{"compound": "HfScLi2N3", "space_group": "P21/m, No. 11", "method": "DFT-r2SCAN", "crystallographic density D_x [g/cm^3]": 6.42, "energy relative to the most stable decomposition products [meV per atom]": 4, "cohesive energy per atom [eV per atom]": 5.58}
{"compound": "BiAs3O6", "space_group": "P4332, No. 212", "method": "DFT-r2SCAN", "crystallographic density D_x [g/cm^3]": 5.13, "energy relative to the most stable decomposition products [meV per atom]": 22, "cohesive energy per atom [eV per atom]": 4.08}